{"formula": "amorphous InGaZnO4 of low density (5.24 g/cm³)", "case": "In atom (bonded to 5 O; 3.34 Å from the defect) at interstitial H (charge -1; as H on metal; nearest metals Ga at 1.6 Å, Zn at 1.7 Å, In at 3.3 Å, Ga at 3.4 Å and In at 3.4 Å)", "xc": "DFT (r2SCAN)", "remark": "such values missed their lab check, which had only other elements; a learned potential made the glass; usually not the lowest form at this charge", "indium-115 quadrupolar coupling C_Q [MHz]": -52, "η (EFG)": 0.57}
{"formula": "zinc-blende GeSi", "sg": "F-43m", "case": "Mn on Si's site, ordered model, neutral, 3 unpaired electrons, 1e20 defects/cm³", "xc": "r2SCAN + T-matrix and Boltzmann transport", "remark": "this method missed its lab check; leaves out scattering by the defect's spin or reorientation; rough, as its electronic state depends on the k-points; the real, disordered material conducts heat much less well; sensitive to a small gap between the defect's levels", "lattice thermal conductivity κ_L at 200 K [W m-1 K-1]": 37.3, "lattice thermal conductivity κ_L at 400 K [W m-1 K-1]": 24.4, "lattice thermal conductivity κ_L at 600 K [W m-1 K-1]": 19.3}
{"formula": "bare Mo(110)", "case": "reaction Mo(C6H6)2 → C12H11Mo* + H* (by C-H scission) at a full inhibitor layer of bis(dimethylamino)dimethylsilane (bound by SiMe2(NMe2)2 → SiC6H17N2* + ½ H2; 2.0 per nm²), less one molecule per cell,, 1.54 nm² cell, gas at 10 Pa", "xc": "transition-state theory on r2SCAN+rVV10", "remark": "not checked against measurements; an unconfirmed saddle; its electronic state is in doubt; the inhibitors move aside, over an unknown barrier; with estimated vibrations", "log k_b (base 10, backward reaction, s⁻¹) at 250 °C": 11.3}
{"formula": "α-cristobalite SiO2(101) with 4.9 Si-H per nm²", "case": "reaction Si-H* + MoOCl4 → Si-(MoOCl4·H)*, 1.63 nm² cell", "xc": "HSE06-D3(BJ)//r2SCAN+rVV10", "remark": "r2SCAN+rVV10 missed its lab check on barriers", "activation barrier from the adsorbed state [eV]": 1.44, "energy of the transition state with respect to the separated reactants [eV]": 0.75}
{"formula": "ZrSiO4", "sg": "I41/amd", "case": "Ga on Zr's site", "xc": "r2SCAN with HSE06 band edges", "remark": "the carriers may be the host's own; a charge may not be stable; the host's gap may be too narrow; the carriers probably lie mostly on the host's atoms; this method missed its lab check", "E(1-/2-) - E_VBM [eV]": 6.15, "E_CBM - E(1-/2-) [eV]": 0.30}
{"formula": "substitutional Mg at a site 3.7 Å below the Rh(100) surface", "xc": "rev-vdW-DF2", "signed vertical distance of Mg above the clean slab's top atoms [Å]": -3.74, "Δr(Mg) relative to the lattice site [Å]": 0.01, "minimum Mg–Rh interatomic distance [Å]": 2.71, "Bader charge of the magnesium atom [e]": 1.52, "maximum host-atom displacement [Å]": 0.03}
{"formula": "HfO2", "sg": "Pca21, #29", "case": "lithium interstitial", "xc": "hybrid DFT (HSE06)", "d_min(Li–O), q = +1 [Å]": 1.76}
{"formula": "a single Ni adatom on two layers of pseudomorphic Ni on Cu(100)", "xc": "transition-state theory on r2SCAN+rVV10 with PBEsol's prefactor", "remark": "not checked against measurements; the added element's arrangement is assumed", "hopping rate per path in the easiest direction at 25 °C [s⁻¹]": 0.062, "hopping rate per path in the easiest direction at 100 °C [s⁻¹]": 36, "hopping rate per path in the easiest direction at 250 °C [s⁻¹]": 51000, "hopping rate per path in the easiest direction at 400 °C [s⁻¹]": 2.9e+06}
{"formula": "CoSi2(111) (bare, Si-Co-Si termination)", "case": "Al atom (bonded to O and 2 C, and to Co of the surface) of intact adsorbed AlMe2(OiPr), surface coverage 0.91 nm⁻²", "xc": "PBEsol ΔSCF on r2SCAN+rVV10 geometries", "remark": "not checked against measurements; at best metastable, as a reacted form is lower", "core-level Al 2p3/2 binding-energy shift (relative to Al bonded to O and 2 C in gaseous AlMe2(OiPr), after adding the adsorbate-free surface's work function) [eV]": -1.68}
{"formula": "reactant complex (RC) of the protolysis Zn(CH3)2(g) + N2H4(g) → Zn(NH2NH)(CH3)(g) + CH4(g)", "case": "S = 0", "xc": "ωB97X-D3(BJ)", "entropy change from the isolated reactants at 298 K and 1 bar [J/(mol K)]": -129.9, "total Hirshfeld charge of the reactant 1 fragment [e]": -0.16}
{"formula": "electron-induced heterolytic cleavage TiH2Cl → TiH2⁺ + Cl⁻ with isomerization of the cation in the gas phase", "xc": "PBE0-D3(BJ)//ωB97X-D3(BJ)", "remark": "not checked against measurements", "thermochemical reaction threshold ΔE(0 K) [eV]": 7.99}
{"formula": "clean Ru(0001)", "case": "C atom (bonded to 3 C and Ru; one of 2 alike) of intact adsorbed Ru(EtCp)2, surface coverage 0.99 nm⁻²", "xc": "r2SCAN ΔSCF on r2SCAN+rVV10 geometries", "remark": "not checked against measurements; at best metastable, as a reacted form is lower", "initial-state part of the C 1s shift (relative to C bonded to 3 C and Ru in gaseous Ru(EtCp)2, after adding the adsorbate-free surface's work function) [eV]": 2.06}